DFT results

According to r²SCAN ΔSCF, an O atom (of a hydroxyl; neighbours Zn at 2.13 Å (which has 5 O), In at 2.21 Å (5 O), In at 2.49 Å (6 O); H at 0.970 Å; 0.97 Å from the defect) at interstitial H (charge +1; as a hydroxyl; nearest metals Zn at 2.4 Å, Zn at 2.5 Å, In at 2.6 Å, In at 2.8 Å and Ga at 3.3 Å) in a-InGaZnO4 obtained at a quenching rate of 3 K ps⁻¹ (remark: a learned potential made the glass; without the cell's charged background, about 0.2 eV higher per unit of positive charge) has an O 1s core-level binding energy shift relative to the O average in the defect-free film of 1.54 eV. According to HSE06 ΔSCF, an O atom (bonded to 2 Si at 1.63 to 1.65 Å with an angle of 143°; 4.8 Å from the defect's centre; 0.6 Å into the amorphous SiO2 from the interface) at a regular Si-Si bond with added S (charge 0; 1.6 Å into the Si from the interface) in a stack of SiO2 on Si(001) (model 2) (remark: atoms' shifts narrowly missed their lab check; one small model of the interface; the passivant doesn't stay bonded at the defect; the named bond stays whole, and another breaks) has a ΔE_B(O 1s) relative to the same atom in the defect-free system of -0.12 eV. According to HSE06 ΔSCF on r²SCAN geometries, a gold interstitial in α-quartz SiO2 (space group P3_221, No. 154) (charge +1, atom: O with 2 Si at 1.68 to 1.69 Å and 1 Au at 2.07 Å, 2.1 Å from the defect) (remark: such values missed their lab check) has a binding-energy shift of the O 1s photoemission peak from its position in the defect-free material of 1.87 eV. According to r²SCAN ΔSCF, an O atom (neighbours Zn at 1.96 Å (which has 4 O), In at 2.07 Å (5 O), In at 2.08 Å (5 O)) in amorphous In-Ga-Zn oxide (In:Ga:Zn = 1:1:4) (defect-free, quenched sample 4) (remark: not checked against measurements; a learned potential made the glass) has an O 1s core-level binding energy shift relative to the O average in the defect-free film of -0.28 eV. At the r²SCAN ΔSCF on HSE06 geometries level, an O atom (bonded to 2 Si at 1.61 to 1.67 Å with an angle of 130°; 3.5 Å from the defect's centre; 1.3 Å into the amorphous SiO2 from the interface) at an O vacancy with added F (charge 0; spin moment 1 μB; 3.8 Å into the amorphous SiO2 from the interface) in a stack of SiO2 on Si0.75Ge0.25(001) strained to Si (remark: atoms' shifts narrowly missed their lab check; one small model of the interface; the alloy is an ordered stand-in; the mean of any spin-split line) shows an O 1s binding energy shift relative to the average inside the defect-free amorphous SiO2 of -1.10 eV. According to HSE06 ΔSCF on r²SCAN geometries, an O atom (neighbours Ga at 1.85 Å (which has 4 O), Ga at 1.91 Å (5 O), Ga at 2.05 Å (5 O); 2.34 Å from the defect) at an O vacancy (charge +2; the missing O was bonded to 1 In and 2 Ga; nearest metals Ga at 2.1 Å, Ga at 2.3 Å, Ga at 2.5 Å, In at 2.9 Å and Ga at 2.9 Å) in a-InGaZnO (In:Ga:Zn = 1:4:1) (remark: not checked against measurements; a learned potential made the glass; without the cell's charged background, about 0.2 eV higher per unit of positive charge) has an O 1s core-level binding energy shift relative to the O average in the defect-free film of 0.56 eV. According to HSE06 ΔSCF on r²SCAN geometries, carbon on the oxygen site next to interstitial gallium in monoclinic Ga2O3 (charge +1, on the Ga site with 4 O at 1.84 to 1.87 Å and the O site with 3 Ga at 1.84 to 1.94 Å, atom: O with 4 Ga at 1.90 to 2.05 Å, 2.0 Å from the defect) (remark: such values missed their lab check) has an O 1s core-level shift relative to the same site in the perfect crystal of 0.86 eV and an O 1s core-level binding energy shift relative to the average over O sites in the perfect crystal of 0.63 eV. At the r²SCAN ΔSCF level, an O atom (bonded to 2 Zr at 2.08 to 2.28 Å and 2 Hf at 2.16 to 2.21 Å; 2.4 Å from the defect's centre; 4.1 Å into the orthorhombic Hf0.5Zr0.5O2 from the electrode's outer plane that the polarization points away from) at an O vacancy (3.8 Å into the orthorhombic Hf0.5Zr0.5O2 from the electrode's outer plane that the polarization points away from) in a stack of TiN(111)/o-Hf0.5Zr0.5O2/TiN(111) capacitor with 5.6 excess O atoms/nm² (remark: atoms' shifts narrowly missed their lab check; one small model of the interface; the oxide has a head-to-head domain wall; the shift's zero is unsure by a few tenths of an eV) shows a core-level O 1s binding-energy shift (relative to the mean line 3 to 5.5 Å from the metal in the orthorhombic Hf0.5Zr0.5O2 without the defect) of 0.03 eV. At the r²SCAN ΔSCF level, nitrogen on the oxygen site next to a hydrogen interstitial in monoclinic ZrO2 (space group P2_1/c, No. 14) (charge 0, on the O site with 3 Zr at 2.05 to 2.16 Å, atom: O with 4 Zr at 2.13 to 2.28 Å and 1 N at 2.60 Å, 2.6 Å from the defect) (remark: such values missed their lab check) shows an O 1s core-level shift relative to the same site in the perfect crystal of -0.14 eV, an O 1s core-level binding energy shift relative to the average over O sites in the perfect crystal of 0.09 eV, an initial-state term of ΔE_B(O 1s) (defective minus perfect crystal, same site) of -0.10 eV and a core-hole screening component of the oxygen 1s XPS chemical shift vs. the same crystallographic site in the defect-free crystal of -0.04 eV. According to r²SCAN ΔSCF, an oxygen divacancy in ZrHfO4 (space group Pc, No. 7) (polar orthorhombic phase, Hf and Zr in alternate (001) planes, charge 0, on the O site with 2 Hf at 2.12 to 2.24 Å and 2 Zr at 2.15 to 2.26 Å, atom: O with 2 Hf at 2.10 to 2.17 Å and 2 Zr at 2.16 to 2.33 Å, 2.4 Å from the defect) (remark: such values missed their lab check) has an O 1s core-level shift relative to the same site in the perfect crystal of 0.09 eV, an O 1s core-level binding energy shift relative to the average over O sites in the perfect crystal of 0.31 eV, an initial-state term of ΔE_B(O 1s) (defective minus perfect crystal, same site) of 0.19 eV and a core-hole screening component of the oxygen 1s XPS chemical shift vs. the same crystallographic site in the defect-free crystal of -0.10 eV. According to PBEsol ΔSCF on r²SCAN+rVV10 geometries, a surface O atom (bonded to 4 Zn; 2.0 Å below the surface's top heavy atom; one of 6 alike) of fluorinated wurtzite ZnO(0001), with 5.6 bridging F per nm² (remark: its lab check passed, but had no case like this; the slab has an unscreened polarization field; the slab's own field lowers the top's lines by roughly 0.2 eV against the substrate's) has an O 1s CLS relative to the substrate component of -0.18 eV. According to PBEsol ΔSCF on r²SCAN+rVV10 geometries, an O atom (in H2O; bonded to 2 H, and to Ir of the surface; donating an H bond to O) of reacted H2O2 (split into H2O (on Ir) and O (on Ir)) on bare Ir(111) (coverage 0.98 per nm²) (remark: not checked against measurements; other products may be lower) has an O 1s binding energy plus the adsorbate-free surface's work function, minus the 1s binding energy of O bonded to H and O in gas-phase H2O2 of -2.19 eV. At the r²SCAN ΔSCF level, carbon on the aluminum site next to a hydrogen interstitial in α-Al2O3 (charge 0, atom: O with 1 C at 1.45 Å and 3 Al at 1.92 to 2.23 Å, 1.4 Å from the defect) (remark: such values missed their lab check) shows a binding-energy shift of the O 1s photoemission peak from its position in the defect-free material of 1.33 eV, an initial-state contribution to the O 1s core-level shift relative to the perfect crystal of 1.53 eV and a final-state contribution to the O 1s core-level shift relative to the perfect crystal of -0.20 eV. According to r²SCAN ΔSCF, an O atom (of a hydroxyl; neighbours Zn at 2.02 Å (which has 4 O), In at 2.21 Å (6 O), Zn at 2.26 Å (5 O); H at 0.970 Å; 0.97 Å from the defect) at interstitial H (charge +1; as a hydroxyl; nearest metals Zn at 2.5 Å, Zn at 2.7 Å, Zn at 2.8 Å, In at 2.9 Å and Ga at 3.6 Å) in a-InGaZnO (In:Ga:Zn = 4:2:3) (remark: a learned potential made the glass; without the cell's charged background, about 0.2 eV higher per unit of positive charge) has an O 1s core-level binding energy shift relative to the O average in the defect-free film of 1.58 eV. According to r²SCAN ΔSCF on HSE06 geometries, an O atom (bonded to 2 Hf at 2.08 to 2.23 Å and 2 Zr at 2.14 to 2.27 Å; 2.6 Å from the defect's centre; 5.1 Å into the orthorhombic Hf0.5Zr0.5O2 from the interface) at an O vacancy (charge +2; 5.7 Å into the orthorhombic Hf0.5Zr0.5O2 from the interface) in a stack of (100)-oriented orthorhombic Hf0.5Zr0.5O2 on amorphous SiO2 (remark: atoms' shifts narrowly missed their lab check; one small model of the interface; the alloy is an ordered stand-in; atoms move off their sites; the defect has rebonded away from its first site) has a ΔE_B(O 1s) relative to the same atom in the defect-free system of 0.39 eV. According to HSE06 ΔSCF, an O atom (bonded to 3 Al at 1.81 to 2.02 Å; 4.3 Å from the defect's centre; 5.2 Å into the amorphous Al2O3 from the interface) at an O vacancy (charge +2; 5.1 Å into the amorphous Al2O3 from the interface) in a stack of bilayer of a-Al2O3 on top of a-InGaZn4O7 (remark: atoms' shifts narrowly missed their lab check; one small model of the interface; includes a wider rearrangement of the stack; includes this model's interface dipole) has an O 1s binding energy shift relative to the average inside the defect-free amorphous InGaZn4O7 of 1.25 eV. According to r²SCAN ΔSCF, an O atom (neighbours Ga at 1.87 Å (which has 4 O), In at 2.15 Å (6 O), In at 2.19 Å (5 O), In at 2.62 Å (5 O); 2.85 Å from the defect) at interstitial H (charge -1; as H on metal; nearest metals In at 1.7 Å, Ga at 2.6 Å, Zn at 2.7 Å, Ga at 2.8 Å and Zn at 3.1 Å) in a-InGaZnO (In:Ga:Zn = 2:1:3) (remark: not checked against measurements; a learned potential made the glass; usually not the lowest form at this charge; includes a lasting rearrangement of the glass; without the cell's charged background, about 0.2 eV higher per unit of positive charge) has an O 1s core-level binding energy shift relative to the O average in the defect-free film of 0.34 eV.